DFT results

Task: estimate the PET-OMat-S (machine-learned potential) result for Ti2CoH2 in I4/mmm.
Answer: lowest optical-branch frequency at the BZ center (negative for an imaginary mode) 171.5 cm⁻¹

Q: What does PBEsol give for InGa2Al2N5 in R3m?
A: The lowest optical-branch frequency at the BZ center (negative for an imaginary mode) is 71.34 cm⁻¹.